Calculated properties

compound  symmetry  theory  remark  energy of formation [eV per atom]
tetragonal Fe9Se2S6  I4/mmm  SevenNet-l3i5 (machine-learned potential)  -  -0.33
Be2Ge2PSbAs2  P1  MACE-MPA-0 (machine-learned potential)  -  -0.11
trigonal Rh2Pt  P-3m1  PBEsol  -  -0.01
NbV2Cr21  C2/m  MACE-MPA-0 (machine-learned potential)  -  0.02
trigonal Al3B3N3SbP2  P31m  HSE06  doubtful: it includes the strain energy of another functional's geometry  -0.64
monoclinic IrRuPt8Ni2Si8  Pm  HSE06  doubtful: it includes the strain energy of another functional's geometry  -0.69
monoclinic NbTi2Te5Se  Cm  rVV10  -  -0.60
tetragonal HfTe4  P4/mcc  r2SCAN  -  -0.58
Cs5CuAs2  R-3m  r2SCAN+D3(BJ)-ATM  doubtful: it includes the strain energy of another functional's geometry  -0.45
orthorhombic Ag6ZnSn2  Immm  r2SCAN  -  0.08
triclinic Ta3W2Mo2  P-1  PET-MAD-S 1.6 (machine-learned potential)  -  -0.07
monoclinic ordered In0.2Ga0.8P0.8As0.2  Cm  LDA  doubtful: it includes the strain energy of another functional's geometry  -0.33
SnGe2SiS8  P2  r2SCAN  -  -0.51
La2OSe2  Cmcm  LDA  -  -2.53
hexagonal TiTaAl  P6_3/mmc  r2SCAN+rVV10  -  -0.35
triclinic CuInSeS  P1  PET-OMat-S+D3(BJ) (machine-learned potential)  -  -0.43